Formula & Case & Functional & Remark & Result \\
\hline
amorphous InGaZnO$_4$ with 6.9 OH per 100 Å² of surface & reaction O-[C3H9Si]* + HfCl4 → O-HfCl3* + [C3H9Si]Cl at a full inhibitor layer of (dimethylamino)trimethylsilane (bound by SiMe3(NMe2) + H* → SiC3H9* + C2H7N; 3.4 per nm²), surface cell area 1.16 nm² & optB88-vdW//r2SCAN+rVV10 & not checked against measurements; one patch of a glass that a learned potential made; the slab has a lower form & transition-state energy (relative to the separated reactants) 1.50 eV; activation barrier (from the adsorbed state) 1.99 eV; reaction energy (from the separated reactants to the adsorbed products) 1.42 eV; reaction energy (from the separated reactants to the separated products) -0.02 eV \\
amorphous SiO$_2$ with 4.1 OH per 100 Å² of surface & reaction O-[C3H9Si]* + CoCp2 → O-Co(C5H5)* + [C3H9Si]C5H5 (CoCp2 = bis(cyclopentadienyl)cobalt) at a full inhibitor layer of (dimethylamino)trimethylsilane (bound by SiMe3(NMe2) + H* → SiC3H9* + C2H7N; 2.8 per nm²), surface cell area 1.45 nm² & r2SCAN+rVV10 & not checked against measurements; from a constrained structure, not a true saddle; one patch of a glass that a learned potential made; the slab has a lower form & transition-state energy (relative to the separated reactants) 3.02 eV; activation barrier (from the adsorbed state) 3.54 eV \\